Computed values

RuPdAs (No. 216) by DFT-PBEsol (remark: without LO-TO splitting) -> highest zone-center phonon frequency 249 cm⁻¹
WRu₃CoSi₅ (No. 99), under biaxial strain of -2.4% in the (001) plane by HSE12s -> calculated band gap 0.00 eV